Calculations on double perovskite barium dysprosium niobate with r2SCANh yield a heat of formation of -3.42 eV/atom.

With DFT-PBE, we obtain for K2NaCuGe4 in Pmmn a heat of formation of -0.16 eV/atom.

With r2SCAN+rVV10, we obtain for BaIn2SiS6 in Cc, monoclinic a volume per atom of 25.6 Å3/atom.

Calculations on Mn3OsH in P6_3/mmc, hexagonal with DFT-r2SCAN yield a volume per atom of 11.4 Å3/atom.

Calculations on Li2InGaTe4 in I-4, tetragonal with HSEsol yield a heat of formation of -0.73 eV/atom.

Calculations on Mg5Mn2O8 in Immm, orthorhombic with DFT-r2SCAN (remark: the magnetic order is undecided) yield a site magnetic moment (max.) of 4.12 Bohr magnetons, a volume magnetization μ0M of 0.00 T and a magnetic energy difference ΔE = E_other − EFM (lowest-energy other order) of -25 meV per magnetic atom.

With DFT-HSE06, we obtain for NaLiFe2F6 in Pc a calculated energy gap of 3.67 eV.

Calculations on AsSeI in P3m1 with r2SCAN+rVV10 yield a lowest optical phonon frequency ω_opt(Γ) of 72 cm⁻¹ and a highest Γ-point phonon frequency including LO–TO splitting of 242 cm⁻¹.

With DFT-r2SCAN, we obtain for KSiBO4 in P6_3, hexagonal a net magnetic moment μ of 0.00 μB per atom.

With r2SCAN+rVV10, we obtain for La4Cu2Fe2O11 in Pm, monoclinic a heat of formation of -2.61 eV/atom.

Calculations on Ir3Sn in I4/mmm, tetragonal with DFT-r2SCAN yield a shear elastic modulus of 131 GPa and a Young's modulus (Y) of 341 GPa.

With DFT-r2SCAN, we obtain for MnPd2Cu in Fm-3m, cubic a volume per atom of 14.0 Å3/atom.

With r2SCAN+U, we obtain for cobalt(III) fluoride in P1, triclinic a site magnetic moment (max.) of 3.12 Bohr magnetons, a volume magnetization μ0M of 0.00 T and a magnetic energy difference ΔE = E_other − EFM (lowest-energy other order) of -130 meV per magnetic atom. Experiment gives CoF3 (R-3c) an ordered moment of 4.4 μB (for Co, 4.2 K).

Calculations on RbLi2YF6 in P2_1, monoclinic with DFT-r2SCAN yield a net magnetic moment μ of 0.00 μB per atom.

With r2SCAN+rVV10, we obtain for MnFeO3(OH) in P2, monoclinic a volume per atom of 8.4 Å3/atom.

With r2SCAN+rVV10, we obtain for LiBa3Pd in P6_3/mmc, hexagonal a heat of formation of -0.21 eV/atom.

Calculations on (AsClF2)(AsCl2F) in P1 with r2SCAN+rVV10 yield a net magnetic moment μ of 0.00 μB per atom.

Calculations on demicheleite-(I) (BiSI) in Pnma with DFT-HSE06 yield a calculated energy gap of 2.57 eV. Experiment gives it an optical gap of 1.58 eV (light polarised E perpendicular to c).

With DFT-r2SCAN, we obtain for Cu2ZnTcO6 in P1, triclinic a heat of formation of -1.09 eV/atom.

Calculations on CaNi2Be2 in I4/mmm, tetragonal with DFT-r2SCAN yield a net magnetic moment μ of 0.00 μB per atom.

With DFT-r2SCAN, we obtain for Fr3AuSn4 in Pmmn a heat of formation of -0.38 eV/atom.

Calculations on PbBe3O4 in P-62c, hexagonal with DFT-PBE yield a volume per atom of 10.6 Å3/atom.

Calculations on CuPt-ordered In2SbAs in R3m with r2SCAN+rVV10 yield a heat of formation of -0.25 eV/atom.

With DFT-r2SCAN, we obtain for UFeB4 in Pbam, orthorhombic a density ρ of 9.75 g/cm3, an energy relative to competing phases of -10 meV atom⁻¹, an E_coh of 6.31 eV/atom and an electronic DOS g(EF) of 0.52 per eV per atom.

With r2SCAN+U, we obtain for NiU3O10 in P-1, triclinic a net magnetic moment μ of 0.00 μB per atom.

Calculations on Na2CuAlP2 in Ibam, orthorhombic with r2SCAN+rVV10 yield a density ρ of 3.10 g/cm3, an energy relative to competing phases of -24 meV atom⁻¹ and an E_coh of 3.44 eV/atom.

Calculations on ZrIn in P4/mmm with the RPA on formation and cohesion (on PBEsol's orbitals) yield a cohesive energy E_coh from ACFDT-RPA of 4.59 eV/atom.

With DFT-PBE, we obtain for cesium iodide in Imma, orthorhombic a density ρ of 1.12 g/cm3, an energy relative to competing phases of 117 meV atom⁻¹ and an E_coh of 2.47 eV/atom. Experimentally, CsI (CsCl type, Pm-3m) has a density of 4.51 g/cm³. Experimentally, CsI (bcc, Pm-3m) has a cohesive energy of 2.67 eV per atom.

Calculations on FeHfTe in P-3m1, trigonal (no spin) with r2SCAN+rVV10 yield a heat of formation of -0.25 eV/atom.

Calculations on Ta5Si2B in Fmmm, orthorhombic with DFT-PBE yield a volume per atom of 15.1 Å3/atom.

Calculations on Cr7Se9Cl3 in P1, triclinic with DFT-r2SCAN yield a volume per atom of 21.7 Å3/atom.

With DFT-r2SCAN, we obtain for 1T-Lu2CCl2 in P-3m1 a net magnetic moment μ of 0.00 μB per atom.